Simulation summary

enargite-type copper selenophosphate(210) surface; r2SCAN; surface energy: 0.31 J/m²
BeSiAs2 in Pna21, (320) surface; r2SCAN+rVV10 (remark: may be polar); surface energy: 1.10 J/m²
ordered Mg0.4Cd0.6Se(170) surface in Cmc2_1, orthorhombic; r2SCAN+rVV10; surface energy: 0.51 J/m²
AlCuNi6(112) surface in P4/mmm, tetragonal; r2SCAN; surface energy: 2.03 J/m²
L12 Rh3Ti(221) surface; r2SCAN; surface energy: 2.52 J/m²
Al4CdAs4S(11-23) surface in R3m, rhombohedral; r2SCAN+rVV10 (remark: may be polar); surface energy: 1.02 J/m²
Zr2ScSb(010) surface in Cmcm, orthorhombic; r2SCAN+rVV10; surface energy: 1.07 J/m²
Sc6As2S(11-20) surface in P-62m, hexagonal; r2SCAN; surface energy: 1.07 J/m²
MgNb2Ru3 in P-3m1, (10-11) surface; r2SCAN; surface energy: 2.69 J/m²
HgCd4S5 in R3m, (11-26) surface; r2SCAN+rVV10 (remark: perhaps lowered by a distortion); surface energy: 0.70 J/m²
InV2N(20-21) surface in P6_3/mmc, hexagonal; PBEsol; surface energy: 1.63 J/m²
Mo4Ta3Ti2(001) surface in I4/mmm, tetragonal; LDA; surface energy: 2.84 J/m²
ordered Mg0.5Hg0.5SnP2(103) surface in I-4, tetragonal; r2SCAN+rVV10 (remark: may be polar); surface energy: 0.85 J/m²
Ir3FeSm2(0001) surface in R-3m, rhombohedral; r2SCAN; surface energy: 1.92 J/m²
Bi15InO24 in P1, (11-1) surface; r2SCAN (remark: perhaps lowered by a distortion); surface energy: 0.23 J/m²
Al3Ni2Ba(120) surface in Cmcm, orthorhombic, spin polarisation off; r2SCAN; surface energy: 1.12 J/m²